Simulation summary

Li2SrO2 (space group Pnma), F on O's site | the study of a defect (r²SCAN, against HSE06's band edges) | defect formation energy for a midgap Fermi level, minimized over the allowed atomic chemical potentials: -0.50 eV